Simulation summary

Crystal; Case; Theory; Remark; Result
amorphous HfO2 with 6.7 F per nm²; "Cl atom (bonded to Ti; Cl-Ti 2.20 Å) of intact adsorbed TiCl4, coverage 0.84 per nm²"; r2SCAN on r2SCAN+rVV10 geometries; "one small patch, and a learned potential made the glass; the surface is metastable, as it has a lower form; a bond of the surface opens"; "ground-state Bader charge of Cl -0.44 e; Q_Bader of Cl (final state, incl. core-hole charge) 0.13 e; Bader electrons gained by the adsorbate upon core-hole creation (overestimates the charge transfer) 0.24"
uncovered (111) face of rhodium; "Cl atom (bonded to W; one of 2 alike) of intact adsorbed WCl6, coverage 1.01 per nm²"; r2SCAN on r2SCAN+rVV10 geometries; "at best metastable, as a reacted form is lower; a charge-transfer final state, so the main line may lie higher"; "Q_Bader of Cl (final state, incl. core-hole charge) 0.03 e; Bader electrons gained by the adsorbate upon core-hole creation (overestimates the charge transfer) 0.91"
bare α-quartz SiO2(0001), closed by siloxane bridges; Cl atom (bonded to Al) of intact adsorbed AlMe2Cl, coverage 0.70 per nm²; r2SCAN on r2SCAN+rVV10 geometries; -; "ground-state Bader charge of Cl -0.82 e; Q_Bader of Cl (final state, incl. core-hole charge) 0.01 e; Bader electrons gained by the adsorbate upon core-hole creation (overestimates the charge transfer) 0.06"
bare Co(0001); "Cl atom (in AlCl2; bonded to Al, and to 3 Co of the surface) of the adsorbed product of the step AlCl3 → AlCl2* + Cl*, coverage 1.19 per nm²"; r2SCAN on r2SCAN+rVV10 geometries; the product may have lower forms; "ground-state Bader charge of Cl -0.70 e; Q_Bader of Cl (final state, incl. core-hole charge) -0.12 e; Bader electrons gained by the adsorbate upon core-hole creation (overestimates the charge transfer) 0.63"
Cl–Si(111) (one Si–Cl bond per top-layer atom); "surface Cl atom (bonded to Si; 3.3 Å above the adsorbate-free surface's top heavy atom) beside reacted ClF3 (split into Cl (on Si), 2 × F (on Si) and Cl2FSi (with Cl2Si from the slab, with no bond to the surface)), coverage 0.87 per nm²"; r2SCAN on r2SCAN+rVV10 geometries; other products may be lower; "ground-state Bader charge of Cl -0.73 e; Q_Bader of Cl (final state, incl. core-hole charge) 0.07 e"
bare GaN(10-10); "Cl atom (bonded to Si, and to Ga of the surface; Cl-Si 2.48 Å, Cl-surface Ga 2.31 Å) of intact adsorbed Si2Cl6, coverage 1.01 per nm²"; r2SCAN on r2SCAN+rVV10 geometries; "partly dissociated, with a bond stretched by over 18%; at best metastable, as a reacted form is lower"; "ground-state Bader charge of Cl -0.65 e; Q_Bader of Cl (final state, incl. core-hole charge) 0.01 e; Bader electrons gained by the adsorbate upon core-hole creation (overestimates the charge transfer) 0.23"
hydroxylated α-Al2O3(0001) (15.3 bridging OH/nm²); "Cl atom (in CH3AlClO3; bonded to Al; accepting an H bond from O) of the adsorbed product of the step O-AlMeCl* + O3 → O-AlCl(OOOMe)* (earlier: AlMe2Cl monomer binds at O-H and loses Me as CH4), coverage 0.73 per nm²"; r2SCAN on r2SCAN+rVV10 geometries; the product may have lower forms; "ground-state Bader charge of Cl -0.81 e; Q_Bader of Cl (final state, incl. core-hole charge) 0.00 e; Bader electrons gained by the adsorbate upon core-hole creation (overestimates the charge transfer) 0.14"
non-crystalline Si3N4 with 4.3 F and 4.3 NH terminations per nm²; "Cl atom (bonded to B; one of 3 alike) of intact adsorbed BCl3, coverage 0.86 per nm²"; r2SCAN on r2SCAN+rVV10 geometries; "one small patch, and a learned potential made the glass; the surface is metastable, as it has a lower form"; "ground-state Bader charge of Cl -0.72 e; Q_Bader of Cl (final state, incl. core-hole charge) 0.04 e; Bader electrons gained by the adsorbate upon core-hole creation (overestimates the charge transfer) 0.12; highest minus lowest initial-state Cl 2p3/2 core-level shift (CLS) among like atoms 0.39 eV"